DFT results

Compound	Space group	Case	Theory	Result
ScMnFe4Si4	Pmc21	-	r2SCAN	theoretical density 5.71 g/cm^3; formation energy ΔE$_{cp}$ relative to the most competing phases 41 meV/atom; cohesive energy 4.86 eV atom⁻¹
CoReO4	Cmmm, no. 65	-	r2SCAN	net magnetic moment μ 0.00 μB per atom
Hf$_{2}$KAsSe$_{3}$	P$\bar{1}$, no. 2	-	r2SCAN	volume per atom 29.4 Å^3/atom
MnNaF$_{4}$	C2/m, no. 12	compare: structure	RPBE against the same structure	RPBE energy above the lower-energy polymorph in the attempt's report 10 meV/atom
MoNbCl$_{8}$	C2, no. 5	-	r²SCAN+rVV10	theoretical density 3.31 g/cm^3; formation energy ΔE$_{cp}$ relative to the most competing phases 59 meV/atom; cohesive energy 3.72 eV atom⁻¹
CsGdMo2O8	P-3m1	-	PBE	theoretical density 3.69 g/cm^3; formation energy ΔE$_{cp}$ relative to the most competing phases -38 meV/atom; cohesive energy 5.97 eV atom⁻¹
GeNCl	Pmn21	-	rev-vdW-DF2	volume per atom 19.1 Å^3/atom
Hf2Co7	Fmmm	-	r2SCAN	volume per atom 12.8 Å^3/atom
IrPdCs$_{2}$O$_{4}$	Amm2, no. 38	-	r2SCAN	calculated electronic band gap 1.35 eV
Cs$_{3}$PO$_{4}$	I$\bar{4}$2m, no. 121	-	r2SCAN	calculated electronic band gap 3.95 eV
K2ThO3	C2/m	-	PBE	volume per atom 19.1 Å^3/atom
MnCsSiO$_{4}$	R$\bar{3}$m, no. 166	-	r²SCAN+U	theoretical density 3.57 g/cm^3; formation energy ΔE$_{cp}$ relative to the most competing phases 164 meV/atom; DOS(E$_{F}$) 0.26 per eV per atom